HSE06 predicts that Li2BeGeSe4 in I-4 has a theoretical band gap of 2.86 eV.
PBEsol gives orthorhombic Mo-Al-Cu compound MoAl₂Cu in #47 a theoretical band gap of 0.00 eV.
LDA gives rhombohedral silver iridium sulfide (AgIrS₂) in #160 a theoretical band gap of 0.23 eV.
HSE06 predicts that orthorhombic Hg₅S₄Se in #44 has a theoretical band gap of 0.19 eV.